{"compound": "amorphous Ta2O5 layer between (001)-oriented TiN electrodes with an additional 5.2 oxygen atoms per square nanometre", "system": "O atom (bonded to 1 Ti at 1.84 Å and 1 Ta at 1.92 Å with an angle of 153°; 3.5 Å from the defect's centre; 2.0 Å into the amorphous Ta2O5 from the electrode's outer plane) at interstitial H (2.4 Å into the amorphous Ta2O5 from the electrode's outer plane) in a stack", "method": "LAK ΔSCF on r2SCAN geometries", "remark": "atoms' shifts narrowly missed their lab check; one small model of the interface; the shift's zero is unsure by a few tenths of an eV", "O 1s XPS peak shift toward higher binding energy relative to the mean line of defect-free a-Ta2O5 at 3–5.5 Å from the metal [eV]": -0.37}
{"compound": "a-In-Ga-O (cation ratio In:Ga = 2:1)", "system": "O atom (neighbours Ga at 1.85 Å (which has 5 O), Ga at 1.96 Å (5 O), In at 2.08 Å (5 O)), quenched, defect-free, sample ID 5", "method": "r2SCAN ΔSCF", "remark": "not checked against measurements; a learned potential made the glass", "XPS chemical shift ΔE_b of the O 1s level relative to its mean in the defect-free film [eV]": 0.14}
{"compound": "a-In-Ga-O (cation ratio In:Ga = 1:5)", "system": "O atom (neighbours Ga at 1.81 Å (which has 4 O), Ga at 2.03 Å (6 O), Ga at 2.05 Å (5 O), Ga at 2.19 Å (5 O); 2.34 Å from the defect) at an O vacancy (charge +2; the missing O was bonded to 3 Ga; nearest metals Ga at 2.1 Å, Ga at 2.5 Å, Ga at 2.8 Å, Ga at 3.1 Å and Ga at 3.2 Å)", "method": "r2SCAN ΔSCF", "remark": "not checked against measurements; a learned potential made the glass; without the cell's charged background, about 0.2 eV higher per unit of positive charge", "XPS chemical shift ΔE_b of the O 1s level relative to its mean in the defect-free film [eV]": 0.37}
{"compound": "Cu(111) (clean surface)", "system": "O atom (bonded to C and Ti, and to Cu of the surface; one of 2 alike) of intact adsorbed Ti(OMe)4, adsorption density 1.14 nm⁻²", "method": "PBEsol ΔSCF on r2SCAN+rVV10 geometries", "remark": "not checked against measurements", "core-level O 1s binding-energy shift (relative to O bonded to C and Ti in gaseous Ti(OMe)4, after adding the adsorbate-free surface's work function) [eV]": -0.39}